Simulation summary

- IrAl₃ (P6₃/mmc), Na₃As-type crystal, [1̄21̄0] shear loading on (0001), cell otherwise free to relax: DFT-PBEsol (remark: not checked against measurements; in r2SCAN an instability sets in before the peak) critical engineering shear strain at the stress peak 28 %
- hafnium disilicide (Cmcm), C49 structure with c < a < b, shearing of (010) planes toward [001], other stresses fully relaxed: DFT (r2SCAN) (remark: not checked against measurements) critical engineering shear strain at the stress peak 17.5 %